{"formula": "bare InAs(110)", "case": "surface As atom (bonded to 3 In, and to Ti of the adsorbate; 0.4 Å below the adsorbate-free surface's top heavy atom) beside the adsorbed product of the step TiCl4 → TiCl3* + Cl*, coverage 0.64 per nm²", "xc": "HSE06 ΔSCF on r²SCAN+rVV10 geometries", "remark": "its lab check passed, but had no case like this; the product may have lower forms", "XPS chemical shift of As 3d5/2 from the substrate component [eV]": 0.36}
{"formula": "bare In0.5Ga0.5As(110)", "case": "As atom (bonded to 3 H, and to Ga of the surface) of intact adsorbed AsH3, coverage 0.69 per nm²", "xc": "r²SCAN ΔSCF on r²SCAN+rVV10 geometries", "remark": "not checked against measurements; the alloy is an ordered stand-in", "arsenic 3d5/2 core-electron binding energy shift (ΔCEBE) from As bonded to 3 H in gaseous AsH3 [eV]": -0.94, "initial-state As 3d5/2 chemical shift referenced to As bonded to 3 H atoms in the free AsH3 molecule [eV]": 1.56, "As 3d5/2 BE shift due to final-state effects, referenced to As with 3 bonded H neighbors in AsH3 vapor [eV]": -2.50}